DFT results

Formula	Symmetry	Case	Functional	Lowest zone-center optical phonon frequency (negative if imaginary) [1/cm]
AlGaP$_2$	P3m1, #156	uniaxially strained by +1.6% along [0001]	PET-MAD-S 1.6 (machine-learned potential)	99.83